Simulation summary

* H-transfer step from adsorbed CH2CHCH2 to the Cu(111) surface, CH2CHCH2* → CH2CCH2* + H*: rev-vdW-DF2 (remark: not checked against measurements) reaction energy with each species adsorbed separately 0.94 eV
* Ti(CH3CH(CH3)O)(NH3)* → Ti(NH3)* + CH3CH(CH3)O* on the N/Ti-terminated TiN(100) surface: rev-vdW-DF2 (remark: this method puts whole depositions too far uphill) reaction energy with each species adsorbed separately 1.33 eV
* loss of one H atom from adsorbed Si2H6 to the Mo(110) surface, leaving SiH3SiH2* and H*, at a silicon precoverage of 10.7 atoms per nm², periodic surface cell of 1.12 square nanometres: RPBE//rev-vdW-DF2 (remark: not checked against measurements) reaction energy with each species adsorbed separately -1.00 eV
* the reaction CH3N(CH)CH3* → CH3N(CH)CH2* + H* on Ni-terminated δ-Ni2Si(100) (axes b < a < c): optB88-vdW//rev-vdW-DF2 (remark: not checked against measurements) reaction energy with each species adsorbed separately 0.20 eV
* SiHOC(CH3)(CHC(CH3)(O))* → SiOC(CH3)(CHC(CH3)(O))* + H* on Ru(0001): RPBE//rev-vdW-DF2 (remark: not checked against measurements) reaction energy with each species adsorbed separately -0.16 eV
* non-crystalline SiOₓ of composition x = 1.75 (Si40O70 cell), reaction Si-O + NH3 → Si-NH2 + H-O of one molecule with one Si-O bond, one selected typical bond of 1.63 Å, first shell of 3 O and 1 Si around the attacked Si and 2 Si around the departing O, whose bond angle is 147°: r2SCAN+rVV10 (remark: this method missed its lab check on reaction energies; the glass is a bond-switching model; other bonds change too; the attacked bond doesn't fully break) E(product) − E(empty glass) − E(free molecule) 1.06 eV
* amorphous SiO2 film surface with an areal OH density of 4.1/nm², reaction O-[C3H9Si]* + Si2Cl6 → O-Si(SiCl3)Cl2* + [C3H9Si]Cl at a full inhibitor layer of (dimethylamino)trimethylsilane (bound by SiMe3(NMe2) + H* → SiC3H9* + C2H7N; 2.8 per nm²), 1.45 nm² periodic slab model: ωB97M-V//r2SCAN+rVV10 (remark: not checked against measurements; one patch of a glass that a learned potential made; the slab has a lower form) ΔE_rxn (separated reactants → adsorbed products) -0.46 eV, reaction energy to the fully separated products, referenced to the separated reactants -0.07 eV
* dissociation of adsorbed CH3CH2CH2CH into CH3CH2CH2C* and H* on Si-terminated C54 TiSi2(111): RPBE//rev-vdW-DF2 (remark: not checked against measurements) reaction energy with each species adsorbed separately 0.14 eV
* WCl2_ads → WCl_ads + Cl_ads on silicon-terminated tetragonal WSi2(112): rev-vdW-DF2 (remark: this method puts whole depositions too far uphill) reaction energy with each species adsorbed separately -0.38 eV
* reaction Al(Me-amd)Cl2* → Al(Me-amd)Cl* + Cl* on Al-terminated RuAl(100), Me-amd: N,N'-dimethylacetamidinate: rev-vdW-DF2 (remark: this method puts whole depositions too far uphill) reaction energy with each species adsorbed separately 0.35 eV
* surface reaction MoOCl4_ads → MoOCl3_ads + Cl_ads on tetragonal MoSi2(110) terminated by both Mo and Si atoms: RPBE//rev-vdW-DF2 (remark: this method puts whole depositions too far uphill) reaction energy with each species adsorbed separately -0.71 eV
* bare W(110), reaction CHO2* → CHO* + O* at a full inhibitor layer of HCOOH (bound by HCOOH → CHO2* + ½ H2; 7.4 per nm²), 1.48 nm² cell: optB88-vdW//r2SCAN+rVV10 (remark: r2SCAN+rVV10 missed its lab check on layers' densities and losses; the products may lie far above their lowest places) ΔE_r (products adsorbed on the surface) 1.60 eV
* bare amorphous InGaZnO4, etch step (*Cl)(*O)2ZnCl → the surface without it + ZnCl2(g) (ZnCl2 leaving; once the site has reacted with 2 HCl), 1.16 nm² cell: ωB97M-V//r2SCAN+rVV10 (remark: not checked against measurements; one patch of a glass that a learned potential made; other bonds change too) net reaction energy after product desorption 1.90 eV
* surface step Rh(CH2CHCH2)3* + O* → Rh(CH2CHCH2)2(CH2CHCH)* + OH* on the (211) face of rhodium: RPBE//rev-vdW-DF2 (remark: this method puts whole depositions too far uphill) reaction energy with each species adsorbed separately -0.50 eV
* Si(100)-(2×1):H with one H per dimer atom, reaction Si-H* + SiH3Cl → Si-SiH3* + HCl, 1.18 nm² periodic slab model: optB88-vdW//r2SCAN+rVV10 (remark: not checked against measurements) ΔE_rxn (separated reactants → adsorbed products) 0.41 eV, reaction energy to the fully separated products, referenced to the separated reactants 0.56 eV, byproduct desorption energy, E_des 0.15 eV
* CH3N(ads) → CH2N(ads) + H(ads) on Al3Sc(111) with mixed Al/Sc termination: r2SCAN+rVV10//rev-vdW-DF2 (remark: not checked against measurements) reaction energy with each species adsorbed separately 0.74 eV
* chlorine-passivated (2×1) reconstruction of the germanium (001) surface, outside the reaction site, reaction GaCl3(g) → GaCl2* + Cl* (dissociative adsorption) at the two atoms of one dimer (bare Ge and bare Ge), 2.56 nm² simulation cell: HSE06-D3(BJ)//r2SCAN+rVV10 (remark: not checked against measurements) energy change on going from the separated reactants to the product -1.88 eV
* amorphous Al2O3 with 7.2 OH per nm², carrying the product of Mo(C6H6)2 → Mo(C6H6)* + C6H6, reaction Mo(C6H6)* + H2 → Mo(H2)* + C6H6 (with the co-reactant's H-H bond parted), 1.11 nm² cell: HSE06-D3(BJ)//r2SCAN+rVV10 (remark: not checked against measurements; one patch of a glass that a learned potential made; the precursor's own reaction is doubtful; the slab has a lower form) reaction energy to the fully separated products, referenced to the separated reactants 1.00 eV
* H-transfer step from adsorbed CCHCH2O to the Co(0001) surface, CCHCH2O* → CCHCHO* + H*: optB88-vdW//rev-vdW-DF2 (remark: not checked against measurements) reaction energy with each species adsorbed separately -0.22 eV
* surface step IrCl3* + Si* → IrCl2* + SiCl* on the (111) face of iridium: RPBE//rev-vdW-DF2 (remark: this method puts whole depositions too far uphill; a bond is so stretched that an adsorbate may be little more than its pieces) reaction energy with each species adsorbed separately -1.17 eV
* reaction Ni(CH2CHCH2)(Cp)* + H* → Ni(CH2CHCH2)* + CpH* on Ni/Si-terminated NiSi(111): RPBE//rev-vdW-DF2 (remark: this method puts whole depositions too far uphill) reaction energy with each species adsorbed separately -1.64 eV
* Nb(110) with a terrace Br coverage of 0.8 nm⁻², etch step *NbBr4 + *Br → NbBr5(g) (the Nb is an adatom, and takes Br from the terrace), in-plane supercell area: 1.23 nm2: rev-vdW-DF2//r2SCAN+rVV10 (remark: not checked against measurements; its electronic state is in doubt) E_rxn to the adsorbed product (lowest-energy configuration found) 0.85 eV, negative of the adsorption energy of the gaseous product in its most stable adsorbed form found 6.73 eV
* bare (110) facet of RuO2, etch step HCl(g) → Cl (on 1 Ru) + H (on 1 O) (HCl splitting its H-Cl bond, starting over Ru and O), in-plane supercell area: 1.18 nm2: rev-vdW-DF2//r2SCAN+rVV10 (remark: not checked against measurements; its electronic state is in doubt; r2SCAN+rVV10's magnetism here may be an artefact) energy change from the separated reactants to the product -2.02 eV
* OH-covered Cu2O(100) (5.6 bridging OH per nm²), a model for native Cu oxide, reaction OH* + Hacac → acac* + H2O (Hacac = acetylacetone (enol)), 1.43 nm² periodic slab model: r2SCAN+rVV10 (remark: not checked against measurements) ΔE_rxn (separated reactants → adsorbed products) -0.52 eV, reaction energy to the fully separated products, referenced to the separated reactants -0.26 eV, byproduct desorption energy, E_des 0.25 eV
* a-SiCN:H with 39 at.% H (modeled as Si36N22C28H54), reaction Si-C + NH3 → Si-NH2 + H-C of one molecule with one Si-C bond, attack on one representative Si center with 1 H, 1 N and 2 C neighbors, breaking its 1.85 Å bond to C with 1 H and 3 Si neighbors at 106°, 110° and 116° to that bond: PBE0-D3(BJ) on r2SCAN+rVV10 geometries (remark: the same calculation in r2SCAN+rVV10 missed its lab check on reaction energies; the glass is a bond-switching model) E(product) − E(empty glass) − E(free molecule) 1.07 eV
* m-ZrO2(-111) hydroxylated with 4.5 bridging OH nm⁻², reaction O-[C3H9Si]* + HfCl4 → O-HfCl3* + [C3H9Si]Cl at a full inhibitor layer of (dimethylamino)trimethylsilane (bound by SiMe3(NMe2) + H* → SiC3H9* + C2H7N; 3.0 per nm²), 1.33 nm² periodic slab model: rev-vdW-DF2//r2SCAN+rVV10 (remark: not checked against measurements) ΔE_rxn (separated reactants → adsorbed products) -0.34 eV, reaction energy to the fully separated products, referenced to the separated reactants -0.79 eV
* amorphous Si3N4 with 4.3 NH2 and 4.3 NH per nm², reaction [C6H5S]* + MoCl5 → Cl* + [C6H5S]MoCl4 at a full inhibitor layer of benzenethiol (bound by PhSH + NH2* → C6H5S* + NH3; 3.4 per nm²), 1.16 nm² cell: rev-vdW-DF2//r2SCAN+rVV10 (remark: not checked against measurements; its edge-sharing tetrahedra may be unusually reactive; one patch of a glass that a learned potential made; the slab has a lower form) ΔE_rxn (separated reactants → adsorbed products) -1.07 eV, reaction energy to the fully separated products, referenced to the separated reactants -0.27 eV
* CCCCC* → CCCC* + C* on Si-terminated TaSi2(10-12): r2SCAN+rVV10//rev-vdW-DF2 (remark: not checked against measurements; the surface itself rearranges) reaction energy with each species adsorbed separately -0.51 eV
* H-terminated Si(001)-(2×1) stepped surface whose SB step edges are not rebonded, reaction H* + H* → H2(g) (recombinative desorption) at two neighbouring atoms of a step's edge (Si-H and Ge-H), 4.73 nm² simulation cell: RPBE//r2SCAN+rVV10 (remark: not checked against measurements; a state with two lone dangling bonds may have a lower, spin-polarized form; its electronic state is in doubt) reaction energy including product desorption 1.73 eV
* amorphous HfO2 film surface with an areal OH density of 6.7/nm², reaction O-H* + MoCl5 → O-MoCl4* + HCl at a full inhibitor layer of bis(dimethylamino)dimethylsilane (bound by SiMe2(NMe2)2 + H* → SiC4H12N* + C2H7N; 1.7 per nm²), 1.19 nm² periodic slab model: HSE06-D3(BJ)//r2SCAN+rVV10 (remark: not checked against measurements; includes a rearrangement of the surface; one patch of a glass that a learned potential made) reaction energy to the fully separated products, referenced to the separated reactants -0.36 eV